DFT results

Formula & Space group & Case & measured & Theory & Remark & Result \\
\hline
Sn5Ge4Pb3 & Cm & - & - & r²SCAN & - & electronic density of states near the Fermi level (within about 0.4 eV) 0.162 states/eV per atom \\
ScGaN$_2$ & P4/nmm & - & - & HSE & - & ΔH$_f$ -1.1 eV/atom \\
SbGaSO$_6$ & P312 & - & - & r²SCAN & - & CBM effective mass 0.63 mₑ \\
Sc$_3$Co$_2$Ga & P4/mmm & - & - & optB86b-vdW & - & net spin moment 0.1 μB/atom \\
CuSn2 & Fm-3m & - & - & MS2 & - & V/N 21 Å^3/atom \\
Rh$_2$Cl$_2$I$_3$Br & P1 & - & - & rVV10 & - & CBM effective mass 0.97 mₑ \\
NiC2N2SeS & Cm & +1.5% uniaxial strain along [010] & - & r2SCAN+rVV10 & - & d$_{max}$ from N to its first coordination shell 1.166 angstrom; average strain perpendicular to the loading direction -0.358 % \\
BePbPAs & I2$_1$2$_1$2$_1$ & - & - & PET-OMat-S (machine-learned potential) & - & V/N 23 Å^3/atom \\
YInSTe & R3m & - & - & r²SCAN & - & V/N 31 Å^3/atom \\
YCuSn & P6$_3$mc & on the lattice of YAuSn & - & HSE & - & calculated band-gap energy 0.0 eV \\
Rh$_2$AgZn$_3$ & P4/mmm & - & - & AM05 & - & electronic density of states near the Fermi level (within about 0.2 eV) 0.248 states/eV per atom \\
V$_2$CuSi & P4/mmm & - & - & GGA-PBEsol & - & V/N 12 Å^3/atom \\
BeHgZn2Te4 & #115 & - & - & r²SCAN & - & hole conductivity effective mass (directional harmonic mean) 0.225 mₑ \\
V$_3$PtN & Pm$\bar{3}$m & - & - & GGA-PBEsol & - & unit cell dimension a 3.888 angstrom; crystallographic density D$_x$ 10.23 g cm⁻³; mean nearest-neighbor separation 2.105 angstrom \\
CrHfAs$_2$ & P$\bar{3}$m1 & - & - & HSEsol & - & V/N 18 Å^3/atom \\
Ni$_2$GaAl & Fm$\bar{3}$m & - & - & r²SCAN & - & ΔH$_f$ -0.5 eV/atom \\
LaHBrI & R3m & on the lattice of LaFBrI & - & HSE06+D3 & - & calculated direct gap E$_g$,dir 4.494 eV \\
MgRh$_2$Al & P4/mmm & - & - & LDA & - & V/N 14 Å^3/atom \\
TlGeI3 & R-3 & - & - & HSE & - & calculated direct gap E$_g$,dir 3.371 eV; hole conductivity effective mass (directional harmonic mean) 0.697 mₑ; single-crystal elastic constant C11 5.50 GPa; single-crystal elastic constant C12 4.14 GPa; single-crystal elastic constant C13 3.78 GPa; single-crystal elastic constant C33 8.40 GPa \\
Mg$_3$Zn$_2$SeTe$_4$ & R3m & - & - & HSE & - & calculated direct gap E$_g$,dir 1.662 eV; hole conductivity effective mass (directional harmonic mean) 0.394 mₑ \\
Ga$_3$P$_2$As & P3m1 & -3% biaxial strain in the (0001) plane & - & r2SCAN0 & - & calculated band-gap energy 2.5 eV \\
PbGe$_7$ & I$\bar{4}$2m & - & - & GFN1-xTB (tight binding) & - & bulk modulus K 65 GPa \\
TiNiGa & P-62m & -0.5% biaxial strain in the (10-10) plane & - & vdW-DF-cx & - & electronic density of states near the Fermi level (within about 0.2 eV) 0.670 states/eV per atom \\
Ta$_2$V$_2$CN$_3$ & Pmm2 & - & - & GGA-PBEsol & doubtful: the average over energy may be far from the value at the Fermi level itself, and can even change the other way & electronic density of states near the Fermi level (within about 0.2 eV) 0.427 states/eV per atom \\
Hf$_2$Mn$_3$Fe & R$\bar{3}$m & +2% uniaxial strain along [0001], other dimensions held & - & r²SCAN & doubtful; without LO-TO splitting & highest optical phonon frequency at Γ 317 cm^-1 \\
YAgNi & Imma & - & - & LDA & - & V/N 17 Å^3/atom \\
Mg3BN3 & P4/mmm & - & - & HSE & - & ΔH$_f$ -0.8 eV/atom \\
Lu2RuNi3 & R-3m & - & - & r²SCAN & - & calculated band-gap energy 0.0 eV \\
In$_2$GaP$_3$ & R3 & - & - & GGA-PBEsol & - & lowest zone-centre optic mode frequency (negative when imaginary) 55.48 cm^-1 \\
Ag$_3$ZrF$_7$ & Cm & on the lattice of Ag3TiF7 & - & HSE06+BSE & - & lowest direct exciton binding energy 1.383 eV; energy of the lowest optically active exciton 2.604 eV \\
wurtzite MgSe & P63mc & -1% biaxial strain in the (0001) plane & unstrained MgSe (phase not stated): refractive index 2.44 (at 589 nm) & G0W0+BSE & - & n at 589 nm including e–h interaction 2.210 \\
In2Ga4PAs5 & Pmm2 & -1.2% uniaxial strain along [001] & - & GGA-PBEsol & - & strain energy E$_s$ 0.733 meV atom⁻¹; uniaxial stress σ (positive in tension) -0.808 GPa \\